Within GGA-PBEsol, HfOS in P213 (+3% uniaxial strain along [001]) (remark: without LO-TO splitting) is found to have a highest-frequency Γ mode without LO–TO splitting of 596 1/cm.
TaCu2Al in P4/mmm was studied in GGA-PBEsol (remark: without LO-TO splitting), where its highest-frequency Γ mode without LO–TO splitting equals 295 1/cm.
InBNP in C2/m was studied in rev-vdW-DF2 (remark: without LO-TO splitting), where its highest-frequency Γ mode without LO–TO splitting equals 1252 1/cm.
Within r²SCAN, TiPt₂Al in P4/mmm (-3% biaxial strain in the (001) plane, other dimensions held) (remark: without LO-TO splitting) is found to have a highest-frequency Γ mode without LO–TO splitting of 392 1/cm.